{"formula": "La₁₂AlSn₃", "sg": "P4/mmm", "xc": "r2SCAN+SOC", "density of states within about 0.4 eV of the Fermi energy [states/eV per atom]": 1.155}
{"formula": "BaCaLa2Rh", "sg": "P2/m", "case": "Cd substituting for Ca, 1 in 6", "xc": "r2SCAN", "density of states within about 0.4 eV of the Fermi energy [states/eV per atom]": 0.939}
{"formula": "Zr₄Ta₂C₅", "sg": "C2/m", "case": "Ge_{C} (site 2 of 3), 1 out of 15", "xc": "HSE06", "density of states within about 0.4 eV of the Fermi energy [states/eV per atom]": 0.243}
{"formula": "Nb₆SnSe₈", "sg": "P-3", "case": "Cl_{Se} (6-fold site), 1 out of 16", "xc": "BEEF-vdW", "remark": "doubtful: the average over energy may be far from the value at the Fermi level itself, and can even change the other way", "density of states within about 0.4 eV of the Fermi energy [states/eV per atom]": 0.343}
{"formula": "La₂Ir₃Ga", "sg": "R-3m", "case": "neutral Va_{Ga}, 24-atom supercell", "xc": "PBEsol", "density of states within about 0.4 eV of the Fermi energy [states/eV per atom]": 0.582}
{"formula": "Zr₅TiTa₂N₂", "sg": "I4/mmm", "xc": "r2SCAN", "density of states within about 0.4 eV of the Fermi energy [states/eV per atom]": 0.668}
{"formula": "AlB₂P₃", "sg": "P3m1", "case": "Si_{P} (site 4 of 6), 1 out of 18", "xc": "PBEsol", "density of states within about 0.4 eV of the Fermi energy [states/eV per atom]": 0.161}
{"formula": "TaNi₆Ga", "sg": "P4/mmm", "xc": "r2SCAN+SOC", "remark": "doubtful: the average over energy may be far from the value at the Fermi level itself, and can even change the other way", "density of states within about 0.4 eV of the Fermi energy [states/eV per atom]": 0.435}
{"formula": "RuCu₃S₄", "sg": "I-42m", "xc": "PBEsol", "density of states within about 0.4 eV of the Fermi energy [states/eV per atom]": 0.473}
{"formula": "RuCoAl₂", "sg": "P4mm", "xc": "PBEsol", "density of states within about 0.4 eV of the Fermi energy [states/eV per atom]": 0.603}
{"formula": "NbW₃S₃Se₅", "sg": "Pm", "case": "neutral Va_{Se} (site 1 of 5), 24-atom supercell", "xc": "rVV10", "remark": "doubtful: the average over energy may be far from the value at the Fermi level itself, and can even change the other way", "density of states within about 0.4 eV of the Fermi energy [states/eV per atom]": 0.189}
{"formula": "Au7CdAg2", "sg": "C2/m", "xc": "PBEsol", "density of states within about 0.4 eV of the Fermi energy [states/eV per atom]": 0.264, "ΔH_mix relative to Au₇Ag₃ (C2/m) and Au₇Cd₃ (C2/m) [meV per atom]": -6.741}
{"formula": "Ti3Ni2Zn", "sg": "P4/mmm", "xc": "r2SCAN", "density of states within about 0.4 eV of the Fermi energy [states/eV per atom]": 1.208}
{"formula": "OsRu₂Pd₄", "sg": "C2/m", "xc": "BEEF-vdW", "density of states within about 0.4 eV of the Fermi energy [states/eV per atom]": 1.240, "ΔH_mix relative to Os₃Pd₄ (C2/m) and Ru₃Pd₄ (C2/m) [meV per atom]": -3.947}
{"formula": "LiNi2Cu9", "sg": "P-3m1", "xc": "PBEsol", "density of states within about 0.4 eV of the Fermi energy [states/eV per atom]": 0.443, "G_Hill [GPa]": 55.90, "Young's modulus E in the Hill approximation [GPa]": 150.0, "maximum zone-centre vibrational frequency of the computational cell [cm^-1]": 443.1, "ΔH_mix relative to LiCu₃ (Pm-3m) and NiCu₃ (Pm-3m) [meV per atom]": -18.57, "ν_VRH": 0.341}
{"formula": "SnPtS₃Te", "sg": "Cm", "case": "P_{Te} (site 1 of 2), 1 out of 4", "xc": "rVV10", "density of states within about 0.4 eV of the Fermi energy [states/eV per atom]": 0.285}
{"formula": "MgPd9Zn2", "sg": "P4/mmm", "case": "Hg substituting for Zn, 1 in 8", "xc": "r2SCAN+SOC", "density of states within about 0.4 eV of the Fermi energy [states/eV per atom]": 0.815}
{"formula": "Pa₃P₄", "sg": "I-43d", "case": "neutral Hᵢ, 28-atom supercell", "xc": "PBEsol", "density of states within about 0.4 eV of the Fermi energy [states/eV per atom]": 1.200}
{"formula": "BaCaZn", "sg": "P4/mmm", "xc": "r2SCAN", "density of states within about 0.4 eV of the Fermi energy [states/eV per atom]": 0.850}
{"formula": "τ-MnAl", "sg": "P4/mmm", "case": "Nb_{Al}, x_Nb = 25%", "xc": "HISS", "density of states within about 0.4 eV of the Fermi energy [states/eV per atom]": 0.378, "near-E_F spin polarization [%]": 1.71, "net spin magnetic moment per cell [μB]": 13.37, "largest single-site spin moment (m_max) [μB]": 4.112}
{"formula": "TaTi₂Fe", "sg": "Ama2", "xc": "PBEsol", "density of states within about 0.4 eV of the Fermi energy [states/eV per atom]": 1.161}
{"formula": "BaNbNiAs2", "sg": "I-4m2", "case": "neutral Ni interstitial, 25-atom cell", "xc": "LDA", "density of states within about 0.4 eV of the Fermi energy [states/eV per atom]": 0.552}
{"formula": "Zr₂TiAu", "sg": "P4/mmm", "xc": "PBEsol", "density of states within about 0.4 eV of the Fermi energy [states/eV per atom]": 0.882}
{"formula": "HfIrAl₅", "sg": "P4/mmm", "case": "neutral Hf_{Ir}, 56-atom supercell", "xc": "r2SCAN+rVV10", "density of states within about 0.4 eV of the Fermi energy [states/eV per atom]": 0.347}